Computed values

compound, system, theory, remark, minimum Mo–F bond length [Å], maximum Mo–F bond length [Å], height z (z = 0 at the top heavy atom of the adsorbate-free surface) [Å]
bare Co(0001), "Mo atom (bonded to 6 F) of intact adsorbed MoF6, coverage 1.19 per nm²", r2SCAN+rVV10, "at best metastable, as a reacted form is lower", 1.83, 1.99, 3.4
amorphous Al2O3 with 7.2 F per nm², "Mo atom (bonded to 6 F) of intact adsorbed MoF6, coverage 0.90 per nm²", r2SCAN+rVV10, "one small patch, and a learned potential made the glass; the surface is metastable, as it has a lower form; at best metastable, as a reacted form is lower", 1.80, 1.95, 1.5